DFT results

When Sn replacing In (Sn_In) in Mg2Ag2In [P4/mbm, No. 127] (1 out of 6) is calculated with hybrid DFT (HSE06) (remark: doubtful), the electronic DOS in a window of about ±0.4 eV centered on the Fermi energy is 0.236 states/eV per atom.
We ran HSEsol on Sr2Ni2SnSi3 [Cm, No. 8] and found that its electronic DOS in a window of about ±0.4 eV centered on the Fermi energy is 0.330 states/eV per atom.
We ran DFT (PBEsol) on Pu3Al [P4mm] and found that its electronic DOS in a window of about ±0.4 eV centered on the Fermi energy is 2.464 states/eV per atom and its highest spin moment of any atom is 3.557 μ_B.
We ran hybrid DFT (HSE06) on Pd4Ag [C2/m] and found that its electronic DOS in a window of about ±0.4 eV centered on the Fermi energy is 0.982 states/eV per atom.
When neutral antisite Sn on the Ca sublattice (Sn_Ca) (site 2 of 2) in Ca3LaSn12 [P4/mmm, No. 123] (32-atom supercell) is calculated with vdW-DF2, the electronic DOS in a window of about ±0.4 eV centered on the Fermi energy is 0.478 states/eV per atom.
We ran HSE12 on La2Pd2Zn [C2/m, No. 12] and found that its electronic DOS in a window of about ±0.4 eV centered on the Fermi energy is 0.507 states/eV per atom.
We ran MS0 on P replacing As (P_As) in Pt5ZnAs [P4/mmm, No. 123] (1 out of 4) and found that its electronic DOS in a window of about ±0.4 eV centered on the Fermi energy is 0.434 states/eV per atom.
When neutral antisite Zn on the Si sublattice (Zn_Si) (next to 1 Si and 2 Zn) in Y3Zn2Si4 [C2/m, No. 12] (27-atom supercell) is calculated with hybrid DFT (HSE06), the electronic DOS in a window of about ±0.4 eV centered on the Fermi energy is 0.293 states/eV per atom.
When Ta3TiRu2Rh2Co4Al4 [Fmm2] is calculated with DFT (r2SCAN), the electronic DOS in a window of about ±0.4 eV centered on the Fermi energy is 0.340 states/eV per atom, the spin polarization near the Fermi level is 95.08 % and the highest spin moment of any atom is 1.278 μ_B.
We ran DFT (r2SCAN) on a neutral C vacancy in Ge3Si2C [P3m1] (24-atom cell) and found that its electronic DOS in a window of about ±0.4 eV centered on the Fermi energy is 0.175 states/eV per atom.
We ran DFT (r2SCAN) on Zr2MoRh [Fm-3m, No. 225] (remark: doubtful) and found that its electronic DOS in a window of about ±0.4 eV centered on the Fermi energy is 0.815 states/eV per atom.
We ran DFT (PBEsol) on Ta2V2Cr3W5Mo4 [I-42m, No. 121] and found that its electronic DOS in a window of about ±0.4 eV centered on the Fermi energy is 0.524 states/eV per atom and its mixing energy relative to TaVW4Mo2 and TaVCr4Mo2 in the P-4m2 structure is 40.85 meV atom⁻¹.
When Hf5Ni [P2/m, No. 10] is calculated with DFT (LDA), the electronic DOS in a window of about ±0.4 eV centered on the Fermi energy is 1.136 states/eV per atom.
We ran DFT (PBEsol) on the neutral Ga self-interstitial (Ga_i) in Pd6Ga8Al [R-3, No. 148] (30-atom supercell) and found that its electronic DOS in a window of about ±0.4 eV centered on the Fermi energy is 0.259 states/eV per atom.
When MgYAg2 [P4/mmm, No. 123] is calculated with DFT (LDA), the electronic DOS in a window of about ±0.4 eV centered on the Fermi energy is 0.635 states/eV per atom.
When Cu replacing Pt (Cu_Pt) in Ca3Pt6PdB2 [C2/m, No. 12] (1 out of 18) is calculated with r²SCAN+rVV10+SOC, the electronic DOS in a window of about ±0.4 eV centered on the Fermi energy is 0.250 states/eV per atom.